Task: estimate the DFT (r2SCAN) result for Ta2Mo2CN (space group P-3m1).
Answer: electronic DOS in a window of about ±0.2 eV centered on the Fermi energy 0.525 states/eV per atom

Q: What does hybrid DFT (HSE06) give for Gaᵢ× in monoclinic Al₃Ga₂BAs₆ (space group Cm, monoclinic) (72-atom cell)?
A: The calculated largest spacing between adjacent energy levels near the Fermi level is 0.816 eV, the calculated energy of the lowest unoccupied state relative to the highest occupied state is 0.816 eV, the total magnetic moment per cell is 1 μB and the maximum local spin moment is 0.072 μB.

Task: estimate the HSEsol result for Au2CuZrTe4 (space group Fmm2) (remark: doubtful: it relaxed to a cell whose proportions differ from the given one's by over 8%).
Answer: electronic DOS in a window of about ±0.4 eV centered on the Fermi energy 0.412 states/eV per atom

Q: What does DFT (r2SCAN) give for Ge_As in trigonal TiBaAs₂O₈ (space group P3̄, trigonal) (1 in 6)?
A: The total magnetic moment per cell is 1 μB and the maximum local spin moment is 0.469 μB.